Computed values

According to DD-PBE0 on HSE06 geometries, La on Hf's site next to Ta on Hf's site in monoclinic HfO2 (space group P21/c) (charge +1, spin 1/2, about C1 symmetry, nucleus: Hf with 7 O at 2.02 to 2.49 Å, 2.04 Å from the atom with the most spin) has a Voronoi spin population of the atom of -0.013 electrons.
According to HSE06, the nitrogen–silicon complex (N_C–Si_C) in 4H-silicon carbide (4H polytype, charge 0, spin 1/2, on the hexagonal site of C and the quasi-cubic site of C, about Cs symmetry, nucleus: Si with 2 C at 1.87 Å, 1 N at 1.91 Å and 1 Si at 2.17 Å, with the most spin) (remark: this charge is never the stable one) has a Voronoi spin population of the atom of 0.177 electrons, a s contribution to the site's PAW-sphere spin magnetisation of 0.013 electrons, a spin-up minus spin-down p occupation in the atom's PAW sphere of 0.042 electrons and a Nd↑ − Nd↓ in the atom's PAW sphere of 0.019 electrons.